We ran r²SCAN+rVV10 on the reaction O-GaMe2* + O → O-GaMe(CH2)* + OH (hydrogen abstraction by a radical; following O-H* + GaMe3 → O-GaMe2* + CH4; the grafted Ga is bonded to one O and one OH of the surface) on hydroxylated (010) surface of β-Ga2O3 with terminal and bridging OH densities of 5.8 and 5.8 nm⁻², respectively (surface supercell of 1.37 nm²) (remark: not checked against measurements) and found that its precursor-state adsorption energy before reaction (negative = bound) is -0.57 eV and its energy of the separated products relative to the separated reactants is -0.41 eV. We ran ωB97M-V//r²SCAN+rVV10 on the reaction O-SiMe3* + GaMe3 → O-GaMe2* + SiMe4 (inhibitor's displacement; following O-H* + SiMe3(NMe2) → O-SiMe3* + HNMe2; the grafted Si is bonded to one O of the surface) on OH-terminated α-cristobalite SiO2(101), 4.9 single SiOH/nm² (surface supercell of 1.63 nm²) (remark: not checked against measurements) and found that its precursor-state adsorption energy before reaction (negative = bound) is -0.86 eV, its energy of the separated products relative to the separated reactants is 0.05 eV, its energy of the separated products relative to the separated reactants, at the best site found is -0.14 eV, its reaction energy to the adsorbed product state, referenced to the separated reactants, before desorption is -0.43 eV and its product desorption energy is 0.48 eV.